Formula & Symmetry & Theory & Result \\
\hline
Zn$_{3}$PtSc$_{2}$ & Fmmm, #69 & r2SCAN & N(E$_{F}$) with SOC 0.46 per eV per atom; cohesive energy with SOC 3.59 eV per atom \\
Ni$_{4}$La$_{3}$Sb$_{4}$ & Immm, #71 & r2SCAN & N(E$_{F}$) with SOC 0.44 per eV per atom \\
Nb$_{4}$Ta$_{5}$Hf & P4/mmm, #123 & r2SCAN & N(E$_{F}$) with SOC 1.34 per eV per atom; cohesive energy with SOC 6.87 eV per atom \\
RuPdPt6 & P4/mmm & r2SCAN & N(E$_{F}$) with SOC 1.43 per eV per atom \\
Sn$_{4}$Co$_{3}$ & R-3m, #166 & r2SCAN & N(E$_{F}$) with SOC 0.40 per eV per atom \\
PtPd$_{3}$Sr$_{2}$Si$_{4}$ & P-4m2, #115 & r2SCAN & N(E$_{F}$) with SOC 0.43 per eV per atom \\
Ir$_{2}$Mn & Cm, #8 & r2SCAN & N(E$_{F}$) with SOC 0.67 per eV per atom; cohesive energy with SOC 5.62 eV per atom \\
Ta5Ge3 & I4/mcm & r2SCAN & N(E$_{F}$) with SOC 0.38 per eV per atom \\
Sc2BiS & R3m & r2SCAN & N(E$_{F}$) with SOC 0.73 per eV per atom \\
Hf2CuZn & Amm2 & r2SCAN & N(E$_{F}$) with SOC 0.89 per eV per atom; cohesive energy with SOC 4.51 eV per atom \\
Zn$_{7}$Ta$_{6}$ & R-3m, #166 & r2SCAN & N(E$_{F}$) with SOC 0.34 per eV per atom; cohesive energy with SOC 4.41 eV per atom \\
Ca8Bi5As & I-4 & r2SCAN+rVV10 & N(E$_{F}$) with SOC 0.35 per eV per atom \\